Q: What does HSE06 with spin–orbit coupling give for Sr2Cu2ZrS5 (space group C2/m)?
A: The undoped carriers of each sign (600 K) is 1.1e+16 per cm³ and the undoped carriers of each sign (900 K) is 4.6e+17 per cm³.

Q: What does HSE06 with spin–orbit coupling give for Sr$_{3}$AlSb$_{3}$ (space group Cmce)?
A: The undoped carriers of each sign (600 K) is 1.1e+16 per cm³ and the undoped carriers of each sign (900 K) is 3.6e+17 per cm³.